compound & system & theory & remark & Gibbs energy of the second transition state relative to the separated reactants (H transfer, 25 °C) [kJ/mol] \\
\hline
the aqueous cleavage of the Si-O bond of SiF-O at a bridgehead of the cage Si(OSiH2O)3SiH (a cluster model of SiO2) by HF & 3 further explicit waters, etchant at 1 mol/L, associative path & r2SCAN-D4/SMD//B3LYP-D4 & this method missed its lab check; in ωB97M-V/SMD it lies below a neighboring minimum, so is no barrier from that side & 32.9 \\